Computed values

r2SCAN+rVV10 predicts that the etch step (*O)SiF3 + H(g) → *OH + SiF3(g) (H• breaking the last Si-O back bond, from the O side; once the site has reacted with 1 HF) on amorphous SiO2 surface with 4.1 fluorine atoms per square nanometer (reactive Si starting with F, F, F, O neighbours at 1.56, 1.57, 1.57, 1.61 Å, losing its 1.61 Å bond, 1.45 nm² simulation cell) (remark: not checked against measurements; one patch of a glass that a learned potential made; one site of one small amorphous model; the surface is metastable, as it has a lower form) has an adsorption energy before reaction (negative if bound) of -0.05 eV and a reaction energy (from the separated reactants to the separated products) of 0.76 eV.
HSE06-D3(BJ)//r2SCAN+rVV10 predicts that the reaction O-H* + NbF5 → O-NbF4* + HF (first ligand exchange) on hydroxylated monoclinic HfO2(-111), with 2.3 terminal OH and 2.3 bridging OH per nm² (simulation box cross-sectional area: 1.31 nm2) (remark: not checked against measurements; other bonds change too) has an adsorption energy before reaction (negative if bound) of -3.52 eV.